Compound; Space group; System; Method; Result
NbW3C2N2; #25; (001) in-plane biaxial strain of +2%; DFT-r2SCAN; "unit cell dimension a 2.986 angstrom; b lattice parameter 5.800 angstrom; c 5.003 angstrom; density ρ 13.35 g/cm³; mean nearest-neighbor separation 2.197 angstrom; shortest C nearest-neighbour distance 2.158 angstrom"
B2 NiAl; -; +1.2% uniaxial strain parallel to [001]; EAM (force field); lowest optical-branch frequency at the BZ center (negative for an imaginary mode) 321.4 1/cm
GeZrO4; #115; -; DFT-r2SCAN; effective mass of electrons 0.29 m0
In2YAlN4; Fmm2; -; DFT-r2SCAN; ΔE vs. I-4 order -16.44 meV/atom